Computed values

- Y3Ag8 (C2/m, no. 12), (100) slab, 9.1 Å film: HISS work function 3.63 eV
- LiNbO2 (P63/mmc), Sn substituting for Nb, 1 in 8: r2SCAN+rVV10 substitution energy 6.60 eV
- cubic Pt3Al, point defect Pb_Al, 1 in 8: r2SCAN+SOC density of states within about 0.4 eV of the Fermi level 0.542 states/eV per atom
- Cr4AlGeC2 (P-6m2, no. 187), (11-20) slab, 4.3 Å film: PBEsol net magnetic moment 0.30 μB/atom
- 4H-ZnS (P63mc, no. 186), point defect Pb_Zn (site 1 of 2), 1 in 16: r2SCAN+rVV10 substitution energy 2.32 eV
- MgCd2ZnS4 (R3m, no. 160), (11-20) slab, 10.0 Å film: WC (remark: doubtful: it includes the strain energy of another functional's geometry) surface energy 0.51 J/m2
- CsK2OsO4 (I-4m2): HSE06 computed band gap 0.00 eV
- BaNbP2O8 (C2/m), S substituting for O (site 2 of 3), 1 in 24: PBEsol substitution energy 2.82 eV